First-principles data

compound, symmetry, case, theory, remark, result
"TiN(111), with a full layer of O in the places of the next N, and H on one O in three", -, "C atom (bonded to 2 F, and to O and Ti of the surface) of intact adsorbed CF2, coverage 1.08 per nm²", r²SCAN on r²SCAN+rVV10 geometries, "an idealized termination; at best metastable, as a reacted form is lower", "Q_Bader of C (ground state) 1.46 e; Bader charge on C in the core-hole state, including the charge of the hole 0.72 e; adsorbate's uptake of Bader electrons in response to core ionisation (overstates the charge transfer) 1.06"
AlN(0001) with 75% OH and 25% H₂O on the top-layer Al sites, -, "surface O atom (bonded to Al, and to Si of the adsorbate; level with the adsorbate-free surface's top heavy atom) beside reacted SiH2Cl2 (split into ClH2Si (on O) and Cl (with no bond to the surface)), 1.00 nm⁻² coverage", r²SCAN ΔSCF on r²SCAN+rVV10 geometries, "its lab check passed, but had no case like this; the slab has an unscreened polarization field; the surface is metastable, as it has a lower form; the slab's own field lowers the top's lines by roughly 0.55 eV against the substrate's; other products may be lower", "O 1s BE (vs. E_vac of the adsorbate-free surface, one-point calibration to experiment) 535.69 eV"
cubic Co, "Fm3̄m, no. 225", "atomic nitrogen adsorbed on the (111) surface, vicinal (332) face without reconstruction, 11.3 Å terraces separated by close-packed B ledges (triangular microfacets), one nitrogen atom per 7.3 Å of ledge, N occupying an hcp hollow at the ledge and bonding to 1 ledge and 2 terrace Co", DFT (PBEsol), not checked against measurements; on a coarse k-mesh; may be a saddle, E − E(most stable step site) 0.22 eV
α-cristobalite SiO₂(101) slab with single (Q3) silanols at a coverage of 4.9 nm⁻², -, "C atom (in C6H16HfN2O; bonded to 2 H, N and C; one of 2 alike) of the adsorbed product of the step O-Hf(NEtMe)3* + O → O-HfO(NEtMe)2* + NEtMe (earlier: Hf(NEtMe)4 binds at O-H and loses NEtMe as HNEtMe), 0.61 nm⁻² coverage", PBEsol ΔSCF on r²SCAN+rVV10 geometries, not checked against measurements; the product may have lower forms, "EB(C 1s) − EB(C 1s of C bonded to 2 H, N and C in gas-phase Hf(NEtMe)4) 0.68 eV"